Simulation summary

Within r2SCAN ΔSCF on r2SCAN+rVV10 geometries, a surface Hf atom (bonded to 7 O, and to O of the adsorbate; 2.5 Å below the adsorbate-free surface's top heavy atom) beside intact adsorbed Si(OEt)4 on a-HfO₂ with OH coverage of 6.7 nm⁻² (0.84 nm⁻² coverage) (remark: its lab check passed, but had no case like this; one small patch, and a learned potential made the glass; a bond of the surface opens; less sure for a transition metal in a compound) is found to have a Hf 4f7/2 core-level shift with respect to the substrate line of 0.56 eV, a ΔBE_initial(Hf 4f7/2) vs. substrate peak of 0.48 eV and a final-state contribution to the Hf 4f7/2 core-level shift relative to the substrate peak of 0.08 eV.